With PET-MAD-S 1.6 (machine-learned potential), we obtain for Ba3SrPo4 [Pm-3m] a bulk elastic modulus of 31 GPa.
Calculations on the strontium nickel oxide SrNi₃O₄ [Cmmm, no. 65] with MACE-MPA-0 (machine-learned potential) yield a volume per atom of 14.6 Å3/atom.
With PBEsol+D3(BJ), we obtain for the lithium magnesium mercury fluoride Li₂MgHgF₆ [P4/mmm, no. 123] (remark: doubtful: it includes the strain energy of another functional's geometry) an E_f of -2.28 eV per atom.
Calculations on LuOBiS₂ [P4/nmm, no. 129] with rev-vdW-DF2 yield a volume per atom of 21.0 Å3/atom.
Calculations on B₂Al₄As₅P [P3m1, no. 156] with HSE06 yield an average electron effective mass of 0.17 m₀.
With HSE06, we obtain for Li2InGaSe2Te2 [P1] a calculated bandgap of 1.13 eV.
Calculations on intermetallic Y₂AuPd₃ [P4mm, no. 99] (uniaxially strained by +1.5% along [100], zero transverse strain) with r2SCAN (remark: doubtful) yield a mean density of states in a window of roughly ±0.2 eV centred on EF of 0.384 states/eV per atom.
Calculations on C₈H₆Br₂N₂ [Pca2₁, no. 29] with DD-r²SCANH yield a calculated min. direct gap of 5.221 eV.
Calculations on SrFeCr2O8 [P-3m1] (-2% uniaxial strain along [11-20]) with PBEsol+DMFT yield a largest long-lived d-shell local moment in the paramagnetic state of 4.568 μB and a largest instantaneous d-shell moment m_inst of 4.619 μB.
Calculations on Hf4N2O5 [I4cm] with WC (remark: doubtful: it includes the strain energy of another functional's geometry) yield an E_f of -3.18 eV per atom.
Calculations on the bismuth scandium oxide BiSc₃O₆ [R3̄, no. 148] with MACE-MPA-0 (machine-learned potential) yield a bulk elastic modulus of 126 GPa.
With PBEsol, we obtain for ordered In₀.₅Al₀.₅As [P3m1, no. 156] a calculated bandgap of 0.35 eV.